Simulation summary

| compound | symmetry | case | functional | result |
|---|---|---|---|---|
| GaLiSi | P6₃/mmc | - | PET-MAD-S 1.6 (machine-learned potential) | enthalpy of formation -0.1 eV atom⁻¹ |
| Li₃ClI₂ | Imm2 | - | DFT (PBEsol) | incompressibility 19 GPa |
| CuRuNbMo | P2/m | - | r2SCAN meta-GGA | density ρ 10.02 g/cm^3; ⟨d_NN⟩ 2.717 angstrom; unit cell dimension a 4.662 angstrom; unit-cell parameter b 2.821 angstrom; unit-cell parameter c 4.719 angstrom; lattice parameter β (conventional cell) 109.2 degrees |
| MgRh₂Ca₂ | Immm | - | DFT (PBEsol) | density of states within about 0.2 eV of the Fermi energy 0.525 states/eV per atom; VRH shear modulus G 29.61 GPa; E_Hill 77.73 GPa; Voigt-Reuss-Hill Poisson ratio ν_VRH 0.313; longitudinal acoustic velocity (polycrystalline average) 4.684 km/s; v_t (polycrystal) 2.445 km/s |
| ZnMg₂N₂ | I4/mmm | under an applied pressure of 4 GPa | PET-OMat-S (machine-learned potential) | V/N 12 A^3/atom |
| Ni₂Al | I4/mmm | - | r2SCAN meta-GGA | density ρ 7.100 g/cm^3; ⟨d_NN⟩ 2.431 angstrom; unit cell dimension a 2.801 angstrom; unit-cell parameter c 8.606 angstrom; average Ni-site bond length (14 nearest neighbors) 2.610 angstrom |
| GaNaH | R-3m | - | MACE-MPA-0 (machine-learned potential) | enthalpy of formation -0.2 eV atom⁻¹ |
| V₃MoC₄ | Pmm2 | - | PET-OMat-S (machine-learned potential) | incompressibility 205 GPa |